DFT (r2SCAN) run on alpha-quartz SiO2 in P3221, F on O's site next to Hf on Si's site, net spin 1 μB at charge 0 and 0 μB at charge -1, in a metastable form at charge 0 (remark: one charge is never the lowest (negative U); it has rearranged away from the named sites; one vibration describes it poorly; such values missed their lab check) finished: mean number of phonons emitted (Huang–Rhys factor) on relaxing in charge state 0 from the charge -1 geometry = 47, ħω_eff, charge state q = 0, along the 0/-1 configuration coordinate = 34 meV, mean number of phonons emitted (Huang–Rhys factor) on relaxing in charge state -1 from the charge 0 geometry = 130, ħω_eff, charge state q = -1, along the 0/-1 configuration coordinate = 20 meV, spectral width of the emission at T = 0 K (h⁺ capture, initial q = -1) = 0.53 eV